Calculated properties

r2SCAN, with a whole hole gives Ni3(O2)4 in R-3 (element: O, hole: whole) a cross-section at the first peak of the O K edge with a whole hole of 3.792 Mb.